PBEsol gives Mn_i in diamond (carbon) (net charge +1 e) (remark: from a small supercell, whose images affect the defect strongly; rough, as a distortion around the defect is nearly unstable) an on-site force constant of Mn along the softest direction of 57.7 eV/Å², a Mn self-force constant in the principal direction of intermediate stiffness of 61.8 eV/Å² and an on-site force constant of Mn along the stiffest direction of 61.8 eV/Å².